Computed values

1. Ge₃TeSe₂ (space group Cmc2₁): HSE06 hybrid DFT computed E_g (monolayer) 1.99 eV
2. Ba₂SeI₂ (space group R3̄m): HSE06 hybrid DFT computed E_g (monolayer) 3.82 eV
3. GdRhBr₆ (space group C2): HSE06 hybrid DFT computed E_g (monolayer) 3.28 eV
4. AuGaTe₂ (space group Ibam): HSE06 hybrid DFT computed E_g (monolayer) 1.84 eV
5. Zn₃(TeO₃)₂Cl₂ (space group C2/m): HSE06 hybrid DFT computed E_g (monolayer) 4.57 eV
6. NbSe₂ (space group P6₃/mmc): r2SCAN+rVV10 computed E_g (monolayer) 0.08 eV, computed smallest vertical gap between same-spin bands of the free-standing layer 1.25 eV
7. Ag2MgP2S6 (space group C2/c): HSE06 hybrid DFT computed E_g (monolayer) 3.70 eV
8. Li₂C₆H₄O₈S₂·2H₂O (space group P1̄): HSE06 hybrid DFT computed E_g (monolayer) 4.37 eV
9. PbTiO₃ (space group C2/m): HSE06 hybrid DFT computed E_g (monolayer) 4.18 eV
10. SiS₂ (space group P3̄m1): r2SCAN+rVV10 computed E_g (monolayer) 1.77 eV, computed E_g,dir (monolayer) 2.40 eV
11. Ge₂IBr₃ (space group C2/m): HSE06 hybrid DFT computed E_g (monolayer) 2.94 eV
12. BiRhS2 (space group P3m1): r2SCAN+rVV10 computed E_g (monolayer) 0.00 eV
13. Ba₃Rh (space group C2/m): r2SCAN+rVV10 computed E_g (monolayer) 0.00 eV
14. CaCe2Br6 (space group C2/m): HSE06 hybrid DFT computed E_g (monolayer) 1.00 eV
15. SnTe₂Se (space group Cmcm): r2SCAN+rVV10 computed E_g (monolayer) 0.00 eV
16. RhAsCl₂ (space group P3m1): r2SCAN+rVV10 computed E_g (monolayer) 1.90 eV, computed E_g,dir (monolayer) 2.16 eV
17. TaSe₂ (space group P6₃/mmc): r2SCAN+rVV10 computed E_g (monolayer) 0.31 eV, computed E_g,dir (monolayer) 0.38 eV, computed monolayer band gap with spin-orbit coupling 0.16 eV
18. CaPaBr₆ (space group C2/m): HSE06 hybrid DFT computed E_g (monolayer) 3.27 eV
19. Ag₂Cu₂Cl₅ (space group P2₁/m): HSE06 hybrid DFT computed E_g (monolayer) 1.40 eV
20. LiPd(IO₃)₄ (space group P1̄): HSE06 hybrid DFT computed E_g (monolayer) 2.43 eV
21. LiTl₂CuSe₂ (space group Ibam): r2SCAN+rVV10 computed E_g (monolayer) 1.13 eV, computed E_g,dir (monolayer) 1.21 eV, computed monolayer band gap with spin-orbit coupling 1.10 eV
22. Li3PoO3(OH) (space group P21/m): r2SCAN+rVV10 computed E_g (monolayer) 4.22 eV, computed E_g,dir (monolayer) 4.37 eV, computed monolayer band gap with spin-orbit coupling 4.00 eV
23. SnGeS₂ (space group Pmc2₁): HSE06 hybrid DFT computed E_g (monolayer) 2.06 eV
24. BeSnF4 (space group P21/m): r2SCAN+rVV10 computed E_g (monolayer) 5.21 eV, computed E_g,dir (monolayer) 5.28 eV, computed monolayer band gap with spin-orbit coupling 5.18 eV